DFT results

1. YBr3 (C2/m), sheet, 3 layers: LDA CBM depth below vacuum 3.95 eV
2. Cd2V2O7 (C2/m), (110) surface, 16.6 Å film: PBE0 CBM depth below vacuum 3.77 eV
3. stishovite (SiO2) (P42/mnm), (001) surface, 8.1 Å film: HSE06@PBE CBM depth below vacuum 3.87 eV; vs observed: SiO2 (phase not stated): electron affinity = 0.9 eV
4. InN2Y (001) (#141), 9.4 Å film: r2SCAN+rVV10 CBM depth below vacuum 3.81 eV
5. potassium fluoride (001) (#225), 16.3 Å film: PBEsol CBM depth below vacuum 0.74 eV
6. Pt2S2SeTe, nanosheet: HSE06@PBE (remark: doubtful) CBM depth below vacuum 4.88 eV
7. InGaP2 (P3m1), (11-20) surface, 4.0 Å film: r2SCAN+D3(BJ) CBM depth below vacuum 3.72 eV
8. B2Te5 (100) (#87), 7.6 Å film: r2SCAN CBM depth below vacuum 4.06 eV
9. YN, (001) film, about 7 Å thick: HSE03 CBM depth below vacuum 2.56 eV
10. MoSSe (#8), nanosheet, 2 layers: r2SCAN+D3(BJ) (remark: doubtful) CBM depth below vacuum 4.16 eV
11. magnesium dicarbide (001) (#139), 14.1 Å film: PBE CBM depth below vacuum 4.69 eV
12. In5P4As (R3m), (11-20) surface, 8.5 Å film: AM05 CBM depth below vacuum 3.74 eV